Crystal	Functional	Interfacial energy σ [J m-2]
LaRu2 on AlP(001)	DFT (r2SCAN)	-0.99
film of TiCr2 on Ge (001)	DFT (r2SCAN)	0.45
film of Os on AlN (000-1)	DFT (r2SCAN)	3.07
RhPb2 on GaN(0001)	DFT (r2SCAN)	1.59